a-InGaZnO$_{4}$ obtained at a quenching rate of 270 K ps⁻¹, mean spectrum of 8 random O atoms, quenched structure 5, no defects, broadening of 1 eV, energy axis shifted so the ZnO peak matches experiment by r2SCAN with a full core hole (remark: not checked against measurements; a learned potential made the glass) → peak cross-section of the O K-edge absorption (1st of 2 peaks) 1.00 Mb, peak cross-section of the O K-edge absorption (2nd of 2 peaks) 0.67 Mb
a-Ga-Zn-O (cation ratio Ga:Zn = 5:1), O atom (neighbours Ga at 1.84 Å (which has 4 O), Ga at 1.92 Å (5 O), Ga at 1.97 Å (5 O)), defect-free cell from quench 3, reconstructed into a lower-energy geometry, 1 eV spectral smearing, energy scale anchored to the experimental peak of ZnO by r2SCAN with half a core hole (remark: not checked against measurements; a learned potential made the glass) → peak cross-section of the O K-edge absorption (the only peak) 1.29 Mb